{"compound": "BiLiSe₄Sn₂", "space_group": "P2/m", "method": "r2SCAN+rVV10", "states at Fermi level with spin-orbit coupling [per eV per atom]": 0.05}
{"compound": "orthorhombic MnO₃Y", "space_group": "Pnma", "method": "r2SCAN+U", "mean Bader basin volume (Y) [Å³]": 12.0, "mean Bader basin volume (Mn) [Å³]": 7.7, "mean Bader basin volume (O) [Å³]": 12.4}
{"compound": "Lu₃NbO₇", "space_group": "P1̄", "method": "DFT (r2SCAN)", "hole mass (at 17° from b) [m_e]": 1.2, "hole mass (at 7° from c) [m_e]": 4.2, "hole mass (at 14° from the normal to the bc plane) [m_e]": 9.2}
{"compound": "Y2PdPt", "space_group": "Pmn21", "method": "DFT (r2SCAN)", "states at the Fermi level [per eV per atom]": 0.60}